Computed values

compound, case, method, remark, E_reversed − E_initial (dopants fixed in place) [meV per formula unit], Psp (half the switching charge along c) [μC cm⁻²]
In-doped polar orthorhombic HfO2 (Pca2₁) with In on 6.25% of cation sites and charge-compensating vacancies on 1.56% of O sites, "(111) film at +2% biaxial strain, one quasi-random Hf30In2O63 cell, uniform polarization reversal with the polar and spacer layers swapping roles", r²SCAN, not checked against measurements, 2.1, 43.0